Computed values

With GGA-PBEsol, we obtain for P substituting for Se in a sheet of HfSe2 (5.56% P) an E_vac − EF of 5.46 eV.
Calculations on ordered PtGe0.5Si0.5 [Pmn21, no. 31] with GGA-PBEsol yield a ΔHf of -0.61 eV/atom.
Calculations on a neutral silicon-on-nitrogen antisite (next to 4 Hf) in Hf5SiN8 [F-43m, no. 216] (28-atom supercell) with HSE (remark: doubtful) yield a total spin moment ms of the cell of 0.000 Bohr magnetons and a largest single-site spin moment (m_max) of 0.000 Bohr magnetons.
Calculations on Li8SrCaB4O12 [P2/m] with HSE06@PBE yield a computed band gap of 6.25 eV.
With GGA-PBEsol, we obtain for the (0001) surface of Y2O3 [R-3c] (7.5 Å film) an ionization energy of 4.27 eV.
With r²SCAN, we obtain for HfNi3 [P63/mmc] a density of states within about 0.2 eV of the Fermi energy of 0.237 states/eV per atom.
Calculations on Zr2HfSi3N8 [Pm, no. 6] with GGA-PBEsol yield a B0 of 115 GPa.
With GGA-PBEsol, we obtain for a neutral vacancy on the tin sublattice (site 1 of 2) in Sn2GeSiO8 [Cmm2, no. 35] (24-atom supercell) an average outward breathing displacement of the defect's nearest neighbours of 0.062 Å and a maximum host-atom displacement of 0.116 Å.
With GGA-PBE, we obtain for the (11-20) surface of CuInS2 [P63/mmc] (7.9 Å film) a mean nearest-neighbour (NN) spacing of 2.254 Å, a distance between the top and bottom atomic planes of the slab of 7.418 Å and a shortest interatomic distance d_min of 2.155 Å.
With GGA-PBE, we obtain for the MnP-type PdGe(010) surface [Pnma, no. 62] (3.6 Å slab) a density of states within about 0.4 eV of the Fermi energy of 0.518 states/eV per atom.
With r2SCAN+D3(BJ), we obtain for GaTlSeTe [R3m, no. 160] a cell length a of 4.096 Å and a cell parameter along the c axis of 25.00 Å.
Calculations on neutral interstitial aluminum in D019 Al3Y (24-atom supercell) with LDA yield a density of states within about 0.4 eV of the Fermi energy of 0.302 states/eV per atom.
Calculations on a neutral Ga vacancy (site 4 of 4) in Ga2PAs [P2] (32-atom cell, from the pure elements) with LAK (remark: doubtful: it includes the strain energy of another functional's geometry) yield a formation enthalpy of 4.33 eV.
With GGA-PBEsol, we obtain for the NiCoHfSi2(100) surface [I-4m2, no. 119] (5.5 Å slab) an E_vac − EF of 4.65 eV.
Calculations on a neutral vacancy on the nitrogen sublattice in AlN (supercell size: 36 atoms, chemical potential limit: Al-rich) with SCAN (remark: doubtful: it includes the strain energy of another functional's geometry) yield a formation enthalpy of 3.48 eV.
With GGA-PBEsol, we obtain for Li2GeSe3 [Cc, no. 9] a directional harmonic mean hole mass ⟨1/mh*⟩⁻¹ of 0.528 m0.
With HSEsol, we obtain for a neutral vacancy on the bismuth sublattice (next to 6 Ba and 3 Na) in BiBaNa [P31m, no. 157] (27-atom supercell) (remark: doubtful: the step to a band edge, which was taken from another method's bands, may not hold here) a computed largest gap near EF of 0.380 eV and a computed E_LUMO − E_HOMO of 0.000 eV.
Calculations on the (10-11) surface of Ba2N [R-3m] (6.7 Å film) with GGA-PBEsol yield a density of states within about 0.2 eV of the Fermi energy of 0.522 states/eV per atom.
With PW91, we obtain for antimony incorporated on the tellurium sublattice (site 2 of 2) in a sheet of ordered GeTe0.75Se0.25 (with 8.33% antimony) (remark: doubtful) a total spin moment ms of the cell of 0.246 Bohr magnetons and a largest single-site spin moment (m_max) of 0.060 Bohr magnetons.
With HSE, we obtain for the ordered Ge0.5Si0.5O2(010) surface [P21212, no. 18] (4.7 Å slab) an ionization energy of 9.10 eV.
Calculations on the (100) surface of WMo5 [C2/m] (11.5 Å film) with rev-vdW-DF2 (remark: doubtful: it includes the strain energy of another functional's geometry) yield a surface energy of 3.37 J/m2.
Calculations on a 2D sheet of GeCrTe3 [R-3, no. 148] (layer count 2) with r2SCAN+rVV10 yield an ionization energy of 5.20 eV.
Calculations on a 2D sheet of Sb2S3 [R-3m, no. 166] (1 ML) with r2SCAN+D4 yield an electron effective mass m* of 0.17 m0.
Calculations on a sheet of TiSn2S6 with rev-vdW-DF2 yield an ionization energy of 6.52 eV.
Calculations on the (100) surface of GaAl4As5 [Imm2] (4.1 Å film) with RPBE yield a CBM depth below vacuum of 3.36 eV.
Calculations on neutral interstitial nitrogen in InSc2Y3N6 [Pmm2, no. 25] (24-atom supercell, elemental reference states) with PET-OMAD-S (machine-learned potential) yield a formation enthalpy of 1.74 eV.
Calculations on the marcasite CrSb2(001) surface (6.3 Å slab) with GGA-PBE (remark: not the ground state) yield an E_vac − EF of 4.12 eV.
With GGA-PBE, we obtain for Re4Y2SiGeC2 [Amm2, no. 38] an average distance from Ge to its 6 nearest neighbors of 2.541 Å.
With LDA, we obtain for the BaSi2(11-20) surface [P6/mmm, no. 191] (4.1 Å slab) an E_vac − EF of 3.52 eV.
Calculations on Al5YN6 [P3m1, no. 156] with HSE06@PBE yield a computed largest gap near EF of 3.726 eV and a computed E_LUMO − E_HOMO of 3.726 eV.
With GGA-PBE, we obtain for a neutral Cu-on-Al antisite in NiCuAl2 [P4/mmm] (32-atom cell) a density of states within about 0.4 eV of the Fermi energy of 0.276 states/eV per atom.
With GGA-PBE, we obtain for the ordered CuCl0.5Br0.5(010) surface [Pmc21, no. 26] (6.6 Å slab) an ionization energy of 4.49 eV.